Calculated properties

We ran DFT (PBEsol) on trigonal Au3InSn4 in P-3m1 (-2.25% (11-20) biaxial strain, out-of-plane dimension fixed) and found that its mean distance to the nearest neighbour is 2.798 Å, its shortest distance from Sn to its first shell of neighbours is 2.764 Å and its longest distance from Sn to its first shell of neighbours is 3.537 Å.